[ωB97X-D3(BJ)] the reactant complex of the gas-phase protolysis ScBr3 + CH3CH2OH → Sc(CH3CH2O)Br2 + HBr, singlet: Sc-Br distance (bond that the reaction breaks) = 2.45 Å, Sc-Br Mayer bond order (bond that the reaction breaks) = 1.02, H-O distance (bond that the reaction breaks) = 0.97 Å, H-O Mayer bond order (bond that the reaction breaks) = 0.93, Sc-O distance (bond that the reaction forms) = 2.13 Å, Sc-O Mayer bond order (bond that the reaction forms) = 0.37